We ran hybrid DFT (HSE06) on Ge4TeSe3 (space group Pmn21) and found that its calculated band gap is 0.87 eV.
We ran hybrid DFT (HSE06) on MgCrO₄ (space group Cmcm) and found that its calculated band gap is 3.92 eV.
When KSc₃O₅ (space group Pnma) is calculated with DFT (r2SCAN), the calculated band gap is 4.10 eV.
We ran hybrid DFT (HSE06) on KSi (space group I4₁/acd) and found that its calculated band gap is 1.81 eV.
We ran DFT (r2SCAN) on Ta₄Al₄Si₂C₉ (space group P3̄m1) and found that its calculated band gap is 0.00 eV.
We ran hybrid DFT (HSE06) on TlIn2Ga2O6(AsO4) (space group P-1) and found that its calculated band gap is 2.86 eV.
We ran hybrid DFT (HSE06) on Ra₂P₂S₆ (space group P2₁/c) and found that its calculated band gap is 4.17 eV.
When Sr2Si3O8 (space group P21/c) is calculated with DD-r2SCANH with spin-orbit coupling, the calculated band gap is 8.45 eV.
When Sr11CdSn12O24 (space group Amm2) is calculated with HSE06+D3, the calculated band gap is 1.62 eV.
When Na₄Sb₂O₅ (space group P1) is calculated with hybrid DFT (HSE06), the calculated band gap is 3.38 eV.
We ran DD-r2SCANH with spin-orbit coupling on RbGaF₃ (space group P4/nmm) and found that its calculated band gap is 7.05 eV.
When LiMg5Nb5O17(SO4) (space group P1) is calculated with r2SCANh, the calculated band gap is 4.97 eV.
We ran hybrid DFT (HSE06) on YbMg₂N₂ (space group P3̄m1) and found that its calculated band gap is 1.04 eV.
When Cu₃Mn₂TaO₆ (space group C2/m) is calculated with hybrid DFT (HSE06), the calculated band gap is 2.89 eV.
We ran hybrid DFT (HSE06) on KLaMgTeO₆ (space group R3) and found that its calculated band gap is 4.54 eV.
When InCl (space group Cmcm) is calculated with hybrid DFT (HSE06), the calculated band gap is 1.52 eV.
We ran hybrid DFT (HSE06) on Ag3TaTe4 (space group Pm) and found that its calculated band gap is 0.00 eV.
We ran hybrid DFT (HSE06) on TaMoFeCoSi₂ (space group Pmn2₁) and found that its calculated band gap is 0.00 eV.
When SrIr8O20 (space group P-421m) is calculated with hybrid DFT (HSE06), the calculated band gap is 0.08 eV.
When LiP₃H₂ (space group P6₁22) is calculated with DFT (r2SCAN), the calculated band gap is 2.11 eV.
When MgZr₁₂Al₃ (space group P4/mmm) is calculated with DFT (r2SCAN), the calculated band gap is 0.00 eV.
We ran DFT (r2SCAN) on Ga₁₄RuSiN₁₆ (space group Cm) and found that its calculated band gap is 0.31 eV.
When KNa₂Ge₃S₆ (space group P1̄) is calculated with HSEsol, the calculated band gap is 2.77 eV.
We ran DFT (r2SCAN) on Cu₃Hg₂Al₃Te₈ (space group P4̄) and found that its calculated band gap is 0.90 eV.
We ran r2SCAN+rVV10 on La₆PdI₈ (space group R3̄) and found that its calculated band gap is 0.00 eV.
We ran hybrid DFT (HSE06) on MgTe (space group Pm3̄n) and found that its calculated band gap is 3.01 eV. When MgTe (phase not stated) is measured, the band gap is 3.49 eV.
We ran hybrid DFT (HSE06) on AlO(OH) (space group Cm) and found that its calculated band gap is 5.27 eV.
We ran hybrid DFT (HSE06) on Cs₄NbSbS₃ (space group R3m) and found that its calculated band gap is 1.93 eV.
We ran G0W0 with spin-orbit coupling on K6Pd3Br4Cl8 (space group Amm2) and found that its calculated band gap is 3.73 eV.
We ran hybrid DFT (HSE06) on GeMo₂O₈ (space group Pnnm) and found that its calculated band gap is 5.20 eV.
When AlVO₄ (space group P1̄) is calculated with r2SCAN+U, the calculated band gap is 3.51 eV.
When SrNd₂Ga₂O₇ (space group P2₁/c) is calculated with TASK (remark: 4f levels left out), the calculated band gap is 5.15 eV.